{"formula": "Cu2P2S7", "sg": "C2/m", "xc": "DFT-PBEsol", "density ρ [g/cc]": 3.138, "avg. NN distance r_NN [Å]": 2.094, "lattice parameter a [Å]": 8.964, "b lattice parameter [Å]": 9.520, "c [Å]": 5.731, "lattice angle β of the conventional cell [deg]": 116.5}